Formula	Space group	Case	Functional	Result
orthorhombic CoRb2Br4	Pnma, no. 62	-	r²SCAN+U+rVV10	maximum integrated spin magnetization within an atomic sphere 2.58 μB; energy of the most stable non-altermagnetic spin configuration with respect to the most stable altermagnetic one -1.5 meV per magnetic atom
CaYCu2	Amm2	-	DFT-r2SCAN	DOS(E_F) 0.61 per eV per atom
Nb12AuSn3	Pmmm	-	DFT-r2SCAN	ΔH_f -0.19 eV per atom
trigonal Zr3LiSe6	P-3m1, no. 164	-	r²SCAN+rVV10	reflectance (λ = 450 nm) 33 %; reflectance (λ = 550 nm) 43 %; reflectance (λ = 633 nm) 40 %; reflectance (λ = 650 nm) 39 %
tetragonal NiMgP	P4/nmm, no. 129	-	DFT-r2SCAN	ΔH_f -0.64 eV per atom
monoclinic Ca6Se5	C2/m, no. 12	-	r²SCAN with spin–orbit coupling	SOC-induced valence-band spin splitting 0.00 meV; valence-band spin-splitting strength α_v 0.00 eV Å; conduction-band spin splitting 0.00 meV; linear spin-splitting coefficient of the conduction band 0.00 eV Å
monoclinic OsO2F3	Pc, no. 7	-	r²SCAN+rVV10	effective mass of electrons 21.00 m_0
Sr2SiS8O28	P21/c	-	r²SCAN shifted to the HSE06 gap	direct absorption edge (α = 1 μm⁻¹) 8.42 eV; calculated energy difference ΔE (absorption onset minus band gap) 1.22 eV; direct absorption edge (α = 10 μm⁻¹) 8.97 eV; α_dir(589 nm) 0.00 per μm; ideal solar conversion efficiency of a 0.5 micron thick PV cell without phonon-assisted absorption 0.0 %
monoclinic Bi2Y4TeSe	P2/m, no. 10	-	r²SCAN+rVV10	ε_2 at 0.5 eV excluding the intraband (Drude) term 15; ε_2 at 0.75 eV excluding the intraband (Drude) term 6.2; ε_2 at 1 eV excluding the intraband (Drude) term 3.6; ε_2 at 1.25 eV excluding the intraband (Drude) term 4.3; ε_2 at 1.5 eV excluding the intraband (Drude) term 4.5; ε_2 at 2 eV excluding the intraband (Drude) term 6.6
orthorhombic PtK2P2	Cmcm, no. 63	-	r²SCAN+rVV10	average Bader volume of K 22.1 Å3; average Bader volume of Pt 23.7 Å3; average Bader volume of P 30.4 Å3
theophrastite (nickel hydroxide)	-	-	r²SCAN+U+rVV10	mean Ni spin magnetic moment including the spin polarization it induces 2 μB
tetragonal Ti5Ge2Sb	I4/mcm, no. 140	-	DFT-r2SCAN	DOS(E_F) 0.93 per eV per atom
NiSnBi	R-3m	119Sn Mössbauer spectrum	r²SCAN+rVV10	isomer shift (IS) at the Sn site relative to CaSnO3 or SnO2 1.79 mm/s; quadrupole splitting (QS) at the Sn site -0.56 mm/s; main component V_zz of the EFG tensor at Sn 6.81 ×10²¹ V/m²; η_Q(Sn) 0.00
Cs3Sn2I2Br5	I4/mmm	-	r²SCAN+rVV10	average Bader volume of Cs 42.0 Å3; average Bader volume of Sn 22.2 Å3; average Bader volume of I 60.8 Å3; average Bader volume of Br 39.9 Å3
rhombohedral PuCaO4	R-3m, no. 166	-	DFT-r2SCAN	ΔH_f -2.98 eV per atom
orthorhombic W3NbS8	Pmm2, no. 25	-	r²SCAN+rVV10	perceptual lightness L* 64; a* 2; b* value -7; C* value in CIELAB color space 7